H2TeO4 (P2_1/c), (100) slab by r2SCAN+rVV10 → ionization potential 8.0 eV
CdAs2O6 (P-31m) by r2SCAN+rVV10 → bulk modulus 158 GPa
FeKSi3O8 (P3), element: Li by r2SCAN+U → capacity on filling it with Li 85 mAh/g
Sn2AlTi9CsSb4 (P-6m2) by a learned potential, on slabs that it relaxed and DFT didn't → mean surface energy of the equilibrium shape, from slabs that a learned potential relaxed and DFT didn't 0.58 J/m², share of the equilibrium shape on its main form of face, from slabs that a learned potential relaxed and DFT didn't 69 %, flatness of the equilibrium shape, from slabs that a learned potential relaxed and DFT didn't 4.37, elongation of the equilibrium shape, from slabs that a learned potential relaxed and DFT didn't 1, sphericity of the equilibrium shape, from slabs that a learned potential relaxed and DFT didn't 0.66
Al5Y2LaO12 (I4_1/acd) by r2SCAN → net moment 0.0 μB per atom
Ga4CuCo3 (Im-3m), (110) slab by r2SCAN → adsorption energy of whole H2 in r2SCAN -0.31 eV
Os8Ti5Ge3 (Pm-3m), (100) slab by r2SCAN (remark: may be polar) → surface energy 3.1 J/m²
AlTa3N (Cmcm) by r2SCAN → density 13.44 g/cm³, energy above competing phases 74 meV/atom, cohesive energy 7.14 eV/atom, states at Fermi level 0.42 per eV per atom